SmCuSn (#186), electrons as charge carriers | r2SCAN + spin-orbit coupling (remark: The undoped crystal's own electrons and holes change the coefficient by 10 μV/K or more up to 10²¹ per cm³ at 300 K, up to 10²¹ at 600 K and up to 10²¹ at 900 K, and the second set's often at heavier doping and lower temperature too. Those values hang on the overlap, and on giving electrons and holes the same relaxation time. r2SCAN can close a real gap. In the DFT code and without spin-orbit coupling, HSE06 gives these bands no gap) | S (900 K, doping 1e+18 cm⁻³) -33 μV K⁻¹ | S (900 K, doping 1e+19 cm⁻³) -33 μV K⁻¹ | S (900 K, doping 1e+20 cm⁻³) -36 μV K⁻¹ | S (900 K, doping 1e+21 cm⁻³) -45 μV K⁻¹
Na2Te2O7 (#74), holes | HSE06 + spin-orbit coupling | S (900 K, doping 1e+18 cm⁻³) 821 μV K⁻¹ | S (900 K, doping 1e+19 cm⁻³) 623 μV K⁻¹ | S (900 K, doping 1e+20 cm⁻³) 424 μV K⁻¹ | S (900 K, doping 1e+21 cm⁻³) 225 μV K⁻¹
HfZrGe2O8 (#119), electrons as charge carriers | HSE06 + spin-orbit coupling | S (900 K, doping 1e+18 cm⁻³) -576 μV K⁻¹ | S (900 K, doping 1e+19 cm⁻³) -380 μV K⁻¹ | S (900 K, doping 1e+20 cm⁻³) -200 μV K⁻¹ | S (900 K, doping 1e+21 cm⁻³) -102 μV K⁻¹
C6H3CsN2O6 (P-1), electrons | r2SCAN + spin-orbit coupling | S (900 K, doping 1e+18 cm⁻³) -729 μV K⁻¹ | S (900 K, doping 1e+19 cm⁻³) -533 μV K⁻¹ | S (900 K, doping 1e+20 cm⁻³) -333 μV K⁻¹ | S (900 K, doping 1e+21 cm⁻³) -123 μV K⁻¹
Zr2RuPdSb2 (#122), electrons as charge carriers | HSE06 + spin-orbit coupling | S (900 K, doping 1e+18 cm⁻³) -626 μV K⁻¹ | S (900 K, doping 1e+19 cm⁻³) -465 μV K⁻¹ | S (900 K, doping 1e+20 cm⁻³) -272 μV K⁻¹ | S (900 K, doping 1e+21 cm⁻³) -108 μV K⁻¹
half-Heusler yttrium platinum antimonide, holes | r2SCAN + spin-orbit coupling (remark: The undoped crystal's own electrons and holes change the coefficient by 10 μV/K or more up to 10¹⁸ per cm³ at 600 K and up to 10¹⁹ at 900 K, and the second set's often at heavier doping and lower temperature too. Those values hang on the gap, and on giving electrons and holes the same relaxation time. HSE06 gives these bands a gap of 0.58 eV) | S (900 K, doping 1e+18 cm⁻³) 76 μV K⁻¹ | S (900 K, doping 1e+19 cm⁻³) 209 μV K⁻¹ | S (900 K, doping 1e+20 cm⁻³) 152 μV K⁻¹
Sc2(SeO3)2(SeO4) (#14), electrons as charge carriers | hybrid DFT (HSE06) | S (900 K, doping 1e+18 cm⁻³) -781 μV K⁻¹ | S (900 K, doping 1e+19 cm⁻³) -582 μV K⁻¹ | S (900 K, doping 1e+20 cm⁻³) -384 μV K⁻¹ | S (900 K, doping 1e+21 cm⁻³) -183 μV K⁻¹
Zn2Ge3O8 (#212), electrons as charge carriers | r2SCAN + spin-orbit coupling | S (900 K, doping 1e+18 cm⁻³) -480 μV K⁻¹ | S (900 K, doping 1e+19 cm⁻³) -285 μV K⁻¹ | S (900 K, doping 1e+20 cm⁻³) -116 μV K⁻¹
Mg2HgS3 (#43), holes | HSE06 + spin-orbit coupling | S (900 K, doping 1e+18 cm⁻³) 753 μV K⁻¹ | S (900 K, doping 1e+19 cm⁻³) 554 μV K⁻¹ | S (900 K, doping 1e+20 cm⁻³) 357 μV K⁻¹ | S (900 K, doping 1e+21 cm⁻³) 166 μV K⁻¹
ZnIr2S4 (#227), holes | HSE06 + spin-orbit coupling | S (900 K, doping 1e+18 cm⁻³) 827 μV K⁻¹ | S (900 K, doping 1e+19 cm⁻³) 628 μV K⁻¹ | S (900 K, doping 1e+20 cm⁻³) 430 μV K⁻¹ | S (900 K, doping 1e+21 cm⁻³) 229 μV K⁻¹
Ba2Nb2O7 (#12), holes | r2SCAN + spin-orbit coupling | S (900 K, doping 1e+18 cm⁻³) 822 μV K⁻¹ | S (900 K, doping 1e+19 cm⁻³) 624 μV K⁻¹ | S (900 K, doping 1e+20 cm⁻³) 426 μV K⁻¹ | S (900 K, doping 1e+21 cm⁻³) 230 μV K⁻¹
cesium zirconate (Cs2ZrO3) (#63), holes | HSE06 + spin-orbit coupling | S (900 K, doping 1e+18 cm⁻³) 871 μV K⁻¹ | S (900 K, doping 1e+19 cm⁻³) 673 μV K⁻¹ | S (900 K, doping 1e+20 cm⁻³) 474 μV K⁻¹ | S (900 K, doping 1e+21 cm⁻³) 277 μV K⁻¹
MgZnSe2 (#156), holes | HSE06 + spin-orbit coupling | S (900 K, doping 1e+18 cm⁻³) 709 μV K⁻¹ | S (900 K, doping 1e+19 cm⁻³) 511 μV K⁻¹ | S (900 K, doping 1e+20 cm⁻³) 315 μV K⁻¹ | S (900 K, doping 1e+21 cm⁻³) 142 μV K⁻¹
Ca2ZrO4 (#55), electrons as charge carriers | HSE06 + spin-orbit coupling | S (900 K, doping 1e+18 cm⁻³) -676 μV K⁻¹ | S (900 K, doping 1e+19 cm⁻³) -478 μV K⁻¹ | S (900 K, doping 1e+20 cm⁻³) -286 μV K⁻¹ | S (900 K, doping 1e+21 cm⁻³) -119 μV K⁻¹
BaSr3Ca2Mo2O12 (#160), holes | r2SCAN + spin-orbit coupling | S (900 K, doping 1e+18 cm⁻³) 842 μV K⁻¹ | S (900 K, doping 1e+19 cm⁻³) 643 μV K⁻¹ | S (900 K, doping 1e+20 cm⁻³) 445 μV K⁻¹ | S (900 K, doping 1e+21 cm⁻³) 247 μV K⁻¹
AgBi2Se3Cl (#11), electrons as charge carriers | r2SCAN + spin-orbit coupling (remark: The undoped crystal's own electrons and holes change the coefficient by 10 μV/K or more up to 10¹⁸ per cm³ at 600 K and up to 10¹⁹ at 900 K, and the second set's often at heavier doping and lower temperature too. Those values, of which some even have their sign reversed, hang on the gap, and on giving electrons and holes the same relaxation time. r2SCAN usually makes a gap too narrow. HSE06 gives these bands a gap of 0.81 eV) | S (900 K, doping 1e+18 cm⁻³) 29 μV K⁻¹ | S (900 K, doping 1e+19 cm⁻³) -176 μV K⁻¹ | S (900 K, doping 1e+20 cm⁻³) -231 μV K⁻¹ | S (900 K, doping 1e+21 cm⁻³) -83 μV K⁻¹